DFT results

According to r2SCAN, La<sub>6</sub>IrGe<sub>2</sub> (P-62m) has a magnetic moment per atom of 0.00 μB/atom.

At the r²SCAN+U+rVV10 level, BiCrO<sub>4</sub> (P2/c) shows a magnetic moment per atom of 0.17 μB/atom.

According to r2SCAN, LaY4Al (P4/mmm) has a magnetic moment per atom of 0.00 μB/atom.

According to r2SCAN, Ra<sub>2</sub>TcF<sub>8</sub> (C2/m) has a magnetic moment per atom of 0.27 μB/atom.

According to r2SCAN, SrFeAuP (P4/nmm) has a magnetic moment per atom of 0.00 μB/atom.

According to r²SCAN+U+rVV10, Cu<sub>5</sub>MnBr<sub>12</sub> (C2/m) has a magnetic moment per atom of 0.00 μB/atom.

According to r²SCAN+U, Sr<sub>2</sub>MnV<sub>2</sub>O<sub>8</sub>(OH) (P2<sub>1</sub>) has a magnetic moment per atom of 0.27 μB/atom.

At the r2SCAN level, KCeB<sub>12</sub> (Fm-3m) shows a magnetic moment per atom of 0.07 μB/atom.